DFT results

At the r2SCAN level, Co₂ZnGa₄Ge(111̄) (P2) (remark: on the ZnGa2 side of (11−1), nearest to Co) shows a r²SCAN barrier height Eb for dissociative chemisorption of gaseous H₂ of 0.12 eV.
At the the study of a molecule's splitting in DFT (r2SCAN, on a path from the gas that only a learned potential relaxed) level, K₆Bi₂O(100) (C2/m) (remark: on (100)) shows a r²SCAN barrier height Eb for dissociative chemisorption of gaseous H₂ of 0 eV.